Simulation summary

Compound  Symmetry  System  Method  Result
tungsten(IV) selenide (WSe2)  -  two-dimensional structure  r2SCAN  E_vac − E_VBM 5.31 eV
Pt2TeSe3  P2/m  +2% biaxial strain in the (001) plane, other dimensions held  r²SCAN+D3(BJ)  mean NN distance 2.564 Å; shortest Pt–neighbor distance in the first coordination shell 2.526 Å; longest Pt bond length in the first coordination shell 2.670 Å
Co2Pd3Si10  I4/mmm  -  r2SCAN  mean density of states in a window of roughly ±0.4 eV centred on E_F 0.218 states/eV per atom
AuAlAsBr  R3m  on the lattice of AuAlAsCl  PBEsol+D3(BJ)  theoretical energy gap 0.87 eV